DFT results

transition state of the gas-phase ligand metathesis of ReF6 with TiCl4 yielding ReClF5 and TiCl3F, on the doublet potential energy surface, step 1 of 2 by ωB97X-D3(BJ) → Ti-F bond distance (bond that forms during the reaction) 2.34 Å, bond order (Mayer) of the Ti–F bond formed on going from reactants to products 0.15
Ru in P63/mmc, No. 194, Ti-F pair (Ti on Ru's site and F off-centre on a vacant Ru site), 96 atoms in the defect-free supercell by r2SCAN → Ti–F distance in the lowest-energy configuration found 1.98 Å